CsErTa$_{6}$Cl$_{18}$ in P$\bar{3}$1c by r2SCAN+rVV10 shifted to the HSE06 gap → long-wavelength refractive index 2.40, high-frequency dielectric constant 5.74, index of refraction n for 589 nm light 2.53, zero-frequency electronic birefringence Δn(0) 0.023, birefringence Δn at 589 nm 0.945, absorption threshold for vertical transitions at α = 1 μm⁻¹ 1.85 eV
TiTaSbO$_{6}$ in P$\bar{3}$1c by r2SCAN shifted to the HSE06 gap → long-wavelength refractive index 2.49, high-frequency dielectric constant 6.20, index of refraction n for 589 nm light 2.71, zero-frequency electronic birefringence Δn(0) 0.037, birefringence Δn at 589 nm 0.049, absorption threshold for vertical transitions at α = 1 μm⁻¹ 2.28 eV
Cs$_{2}$LiP in Cmcm by r2SCAN+rVV10 shifted to the HSE06 gap → long-wavelength refractive index 2.45, high-frequency dielectric constant 5.98, index of refraction n for 589 nm light 3.08, zero-frequency electronic birefringence Δn(0) 0.049, birefringence Δn at 589 nm 0.185, absorption threshold for vertical transitions at α = 1 μm⁻¹ 2.16 eV
K$_{2}$NiP$_{2}$O$_{6}$ in R$\bar{3}$m by r2SCAN+U shifted to the HSE06 gap → long-wavelength refractive index 1.71, high-frequency dielectric constant 2.93, index of refraction n for 589 nm light 1.73, zero-frequency electronic birefringence Δn(0) 0.015, birefringence Δn at 589 nm 0.013, Abbe number 47
LiCu2AsSe4 in I-42m by r2SCAN shifted to the HSE06 gap → long-wavelength refractive index 3.35, high-frequency dielectric constant 11.3, index of refraction n for 589 nm light 2.30, zero-frequency electronic birefringence Δn(0) 0.307, birefringence Δn at 589 nm 0.214, absorption threshold for vertical transitions at α = 1 μm⁻¹ 0.93 eV
C$_{11}$H$_{8}$FN$_{3}$O in Pc by r2SCAN+rVV10 shifted to the HSE06 gap → long-wavelength refractive index 1.84, high-frequency dielectric constant 3.38, index of refraction n for 589 nm light 1.91, zero-frequency electronic birefringence Δn(0) 0.389, birefringence Δn at 589 nm 0.462, Abbe number 13
K$_{2}$HoErTe$_{4}$ in P2/m by r2SCAN+rVV10 shifted to the HSE06 gap → long-wavelength refractive index 2.50, high-frequency dielectric constant 6.23, index of refraction n for 589 nm light 2.78, zero-frequency electronic birefringence Δn(0) 0.170, birefringence Δn at 589 nm 0.302, absorption threshold for vertical transitions at α = 1 μm⁻¹ 2.94 eV
Fe2O(SO4)2 in C2/m by r2SCAN+U shifted to the HSE06 gap → long-wavelength refractive index 1.83, high-frequency dielectric constant 3.35, index of refraction n for 589 nm light 1.89, zero-frequency electronic birefringence Δn(0) 0.055, birefringence Δn at 589 nm 0.065, Abbe number 19